First-principles data

We ran r²SCAN on orthorhombic ErPdGa₂ in Cmcm and found that its formation energy is -0.86 eV/atom.
When monoclinic AgBi₅Nb₄O₁₈ in Cm is calculated with r2SCAN+rVV10, the formation energy is -2.15 eV/atom.
When trigonal lithium hexafluorostannate in P-31m is calculated with derived from the RPA on formation and cohesion (on r2SCAN's orbitals), the formation energy per F atom by the RPA is -4.40 eV.
We ran r²SCAN on Ba3FeSbO7 in Cmcm and found that its magnetic moment is 0.00 μB/atom.
We ran r²SCAN on the (010) face of orthorhombic Co₃Al₂B₂ in Cmmm and found that its surface energy is 1.94 J/m2.
When hexagonal Zn₂Mo₃O₈ in P6₃mc is calculated with r2SCAN+U, the calculated band gap is 2.40 eV. As measured, it has a band gap of 1.9 eV.
We ran G₀W₀@r2SCAN on Ruddlesden-Popper Sr₃Fe₂O₆ in I4/mmm (start: r²SCAN) and found that its band gap by G0W0 from r2SCAN is 2.71 eV, its least direct gap within one spin by G0W0 from r2SCAN is 2.85 eV, its splitting of the conduction edge between the spins by G0W0 from r2SCAN is 0.00 eV and its splitting of the valence edge between the spins by G0W0 from r2SCAN is 0.00 eV.
When orthorhombic Mn₅B₆ in Cmmm (u: 5.0, double counting: fixed, bands: r2scan, kelvin: 600) is calculated with r2SCAN+DMFT at 600 K with U = 5 eV and a fixed double counting, the magnetic ions' share of the states at the poorer edge of the gap by DMFT, taken as 0 if there is no gap or a wide band sets it is 0.00 %.
When boric oxide-II is calculated with diffusion Monte Carlo on cohesion (with LDA's fixed nodes, against r2SCAN), the correction by diffusion Monte Carlo to the cohesive energy is 0.00 eV per atom.
When rhombohedral Sc₄P₃Te in R-3m is calculated with r²SCAN, the formation energy is -1.65 eV/atom.
When Sc2InS in R-3m is calculated with r²SCAN, the volume is 20.9 Å³/atom.
When tetragonal CaMn₂Ge₂ in I4/mmm is calculated with r²SCAN, the formation energy is -0.52 eV/atom.
When triclinic LiV₄O₅F₇ in P1 is calculated with r2SCAN+U, the shear modulus is 48 GPa and the Young's modulus is 111 GPa.
When Ca2VO3 in C2/m (start: HSE06) is calculated with spin-polarised G₀W₀@HSE06 (with r2SCAN+U's spin-orbit coupling added), the band gap by G0W0 from HSE06 with spin-orbit coupling is 4.11 eV, the splitting of the conduction edge between the spins by G0W0 from HSE06 with spin-orbit coupling is 0.00 eV and the margin from the conduction edge up to the lowest empty d level by G0W0 from HSE06 with spin-orbit coupling is 0.15 eV.
When triclinic AgIn₂Te₃I in P1 is calculated with HSE06, the calculated band gap is 1.64 eV.
We ran HSE06 on tetragonal Rb₂CdF₄ in I4/mmm and found that its calculated band gap is 5.89 eV.